Calculated properties

With HISS, we obtain for W substituting for In, with H added, near the a-HfO₂/a-In₃GaZn₂O₈ interface (3.0 Å into the a-In₃GaZn₂O₈ from interface 1) (remark: one site in one model; the passivant doesn't stay bonded at the defect; not checked against measurements) a detachment energy of hydrogen as a free atom, with the charge state staying at +3 of 2.79 eV, a dissociation energy for release of a free H atom, EF = E_VBM of a-In₃GaZn₂O₈ of 5.41 eV and an Eb(H) at EF = midgap of a-In₃GaZn₂O₈ (vs. free H atom, Eb > 0 means bound) of 3.81 eV. Calculations on the recoil ejection of O from the surface of (101) face of low-cristobalite SiO₂ carrying 4.9 F atoms per nm² (kick 25° from the outward normal at a random open azimuth to the O atom, which has 2 O-Si bonds to the surface and lies 1.42 Å below the highest atom, 1.63 nm² cell at 0 K) with PBEsol on r2SCAN geometries (remark: not checked against measurements) yield an E_removal (neutral O to infinite separation, unrelaxed) of 9.66 eV.